{"formula": "Cu2CdSiSTe2Se", "sg": "Cm", "xc": "r2SCAN", "minimum optical phonon frequency ω_min at the Γ point (imaginary modes negative) [cm^-1]": 44.94}
{"formula": "TiNbMn4", "sg": "F-43m", "xc": "r2SCAN", "remark": "doubtful", "minimum optical phonon frequency ω_min at the Γ point (imaginary modes negative) [cm^-1]": 168.3}